Simulation summary

Fr2ICl (R-3m) | r2SCAN+rVV10 | mean Bader atomic volume of francium: 46.4 Å^3 | mean Bader atomic volume of iodine: 62.5 Å^3 | mean Bader atomic volume of chlorine: 40.5 Å^3
K2Er2PaS6 (C2/m) | r2SCAN+rVV10 | hole effective mass at 4 degrees from the crystallographic a direction: 30 m0